Simulation summary

At the r2SCAN+U level, LiCoFeO4 in Imma shows a nearest neighbours (Fe–O) of 1.86 Å, a nearest neighbours (Co–O) of 1.91 Å and a nearest neighbours (Li–O) of 1.92 Å. At the r²SCAN level, SrGe2F6 in C2/c shows an elastic constant (C46) of -1.6 GPa. According to r2SCAN+rVV10, Ag2GeBr4 in Fdd2 has an energy above hull of 27 meV/atom, a cohesive energy of 2.80 eV/atom and a density of 5.37 g/cm³. At the r²SCAN level, V6Mo5As in Immm shows a plasma frequency of 3.35 eV, a rms Fermi velocity of 3.18 ×10⁵ m/s, a resistivity times mean free path of 15.5 ×10⁻¹⁶ Ω m², a lowest plasma frequency of 3.11 eV, a highest plasma frequency of 3.66 eV and a resistivity times mean free path along best axis of 12.8 ×10⁻¹⁶ Ω m². At the r²SCAN level, WMo in P4/nmm shows a permittivity at 633 nm (ε1) of 5.0 and a permittivity at 633 nm (ε2) of 30. At the r2SCAN+rVV10 shifted to the HSE06 gap level, C40H34N4 in P-1 shows a refractive index at 589 nm (at 38° from c) of 1.67, a refractive index at 589 nm (at 42° from b) of 2.43 and a refractive index at 589 nm (at 35° from a) of 5.07. At the r²SCAN level, Sc4NiAl in F-43m shows an electrons outside the atoms per formula unit of 0.31. According to r²SCAN, NaS2 in I-42d has a mean Bader charge (Na) of 0.87 e and a mean Bader charge (S) of -0.43 e. At the r2SCAN + SOC level, HfVGa in I4/mmm shows an orbital moments (spins along [1 −1 0], V) of -0.047 μB and an orbital moments (spins along [110], V) of -0.057 μB. According to r²SCAN, Cs3K2UO6 in C2/m has a nearest neighbours (U–O) of 2.07 Å, a nearest neighbours (K–O) of 2.76 Å and a nearest neighbours (Cs–O) of 2.93 Å. At the r²SCAN level, LaRuSn in C2/m shows a reflectance (450 nm) of 43 %, a reflectance (550 nm) of 49 %, a reflectance (633 nm) of 51 % and a reflectance (650 nm) of 51 %. According to HSE, LiInSnF6 in P-31c has a calculated band gap of 4.4 eV.